According to r2SCAN+rVV10, a surface Ti atom (bonded to H and 7 Si, and to Si of the adsorbate; 0.1 Å above the adsorbate-free surface's top heavy atom) beside intact adsorbed SiH3Cl on TiSi₂(001) (Strukturbericht C54, clean surface) (coverage 0.64 × 10¹⁴ cm⁻²) (remark: the thin slab distorts; the surface is metastable, as it has a lower form; at best metastable, as a reacted form is lower) has a bond length Ti-H of 1.84 Å, a shortest bond length Ti-Si of 2.58 Å, a longest bond length Ti-Si of 2.93 Å and a bond length Ti-Si (to the adsorbate) of 2.60 Å.